Calculated properties

When the Cl_{i}–V_{Si} complex in diamond cubic elemental silicon in Fd-3m, No. 227 (ground-state configuration in each charge state) is calculated with DD-r2SCAN (remark: the spin is unsure), the relaxation volume in charge state 0 is 12.5 Å³, the minimum dE_f/dε over defect orientations for biaxial tensile strain in the (001) plane, charge state 0 is -98 meV/%, the upper bound over defect orientations of the formation energy change per unit tensile biaxial strain in the (001) plane, defect charge 0 is -96 meV/%, the strain sensitivity of the defect formation energy under [110] uniaxial tensile stress, signed minimum over orientations (q = 0) is -64 meV/% and the maximum ∂E_form/∂ε over orientations, uniaxial tension along [110] with lateral relaxation, charge state 0 is -28 meV/%.
When Cu_3/graphene (unreacted with the surface) is calculated with rev-vdW-DF2 (remark: the same calculation in r2SCAN+rVV10 missed its lab check), the energy of the heaped or upright form less the flat-lying form is -0.60 eV.
When Ni solute at the Σ5(310)[001] STGB in fcc Rh (areal solute density 1/0.91 nm⁻²) is calculated with DFT-PBEsol (remark: only its sign in r2SCAN was checked against measurements), the Rice-Wang change in cleavage work per impurity atom (negative when embrittling), impurity left in place on cleavage is 0.16 eV.
When Al migration by the vacancy mechanism in HfN in Fm-3m (on Hf's site, paired with a vacancy of Hf, rich limits set by the pure elements or spontaneous vacancies, ignoring other compounds) is calculated with optB86b-vdW on r2SCAN geometries (remark: the same calculation in r2SCAN missed its lab check; diffusion in real samples may be far faster), the activation energy of diffusion with equilibrium vacancies, Hf-rich is 5.75 eV and the activation energy of diffusion with equilibrium vacancies, N-rich is 4.09 eV.
We ran HSE06 on r2SCAN+rVV10 geometries on rock salt GaN with Be on 6.25% of the cation sites and compensating vacancies on 2.08% of the N sites (stress-free, one quasi-random Ga45Be3N47 cell) (remark: this method missed its lab check) and found that its calculated energy band gap (counting any defect levels) is 2.1 eV.
We ran r2SCAN ΔSCF on r2SCAN+rVV10 geometries on an F atom (bonded to 2 Hf of the surface) of reacted NF3 (split into NO (with O from the slab, with no bond to the surface) and 3 × F (on Hf)) on clean m-HfO2(-111) (coverage 0.76 × 10¹⁴ cm⁻²) (remark: not checked against measurements; other products may be lower) and found that its F 1s core-level shift with respect to N-bound F in gaseous NF3 is -4.38 eV, its initial-state F 1s chemical shift referenced to N-bonded F in the free NF3 molecule is -2.53 eV and its F 1s final-state shift (screening part only) vs. N-bonded F in NF3(g) is -1.85 eV.
We ran HSE06 on r2SCAN+rVV10 geometries on polar orthorhombic (Pca21) HfO2 with Ti on 6.25% of the cation sites ((111) film at -1% biaxial strain, one quasi-random Hf30Ti2O64 cell, lowest unconstrained path found for polarization reversal in 32 formula units) (remark: not checked against measurements) and found that its transition-state energy for polarization switching, relative to the initial polar state is 36.7 meV per formula unit.
We ran rev-vdW-DF2 on the reaction RuF* → Ru* + F* on Ru(0001) precovered with 9.8 NH per nm² (1.02 nm² cell) (remark: this method missed its lab check on clean surfaces' barriers; the layer rearranges into a higher form than its reference, and a lower one may exist; the barrier may be too high, as the path starts above the reactants' lowest state) and found that its reverse activation barrier from the separately adsorbed products is 0.72 eV.